DFT-PBE gives a two-dimensional crystal of HfZrP2Br2 (at the lattice parameters of HfZrAs2Br2) a ⟨d_NN⟩ of 2.626 angstrom, a separation of the outermost nuclei along the surface normal of 3.593 angstrom and a mean distance between the phosphorus site and the 3 closest atoms of 2.567 angstrom. DFT-PBEsol predicts that Co2PtPd2Ni3 (Pmm2) (+3% shear strain between [001] and [100]) has a ⟨d_NN⟩ of 2.507 angstrom, a distance from nickel to the closest atom in its first coordination shell of 2.478 angstrom and a longest Ni bond length in the first coordination shell of 2.674 angstrom. DFT-PBEsol gives a two-dimensional crystal of Sn2PtS2Se4 (+0.8% equibiaxial in-plane strain) a ⟨d_NN⟩ of 2.531 angstrom, a separation of the outermost nuclei along the surface normal of 3.183 angstrom, a distance from tin to the closest atom in its first coordination shell of 2.564 angstrom and a longest Sn bond length in the first coordination shell of 2.709 angstrom. DFT-r2SCAN gives ZrSnO4 (C2) (+1.5% equibiaxial strain in (001), other strain components zero) (remark: doubtful: a control may not isolate what it is meant to, or may not be quite as described) a ⟨d_NN⟩ of 1.944 angstrom, a distance from zirconium to the closest atom in its first coordination shell of 1.953 angstrom and a longest Zr bond length in the first coordination shell of 1.959 angstrom.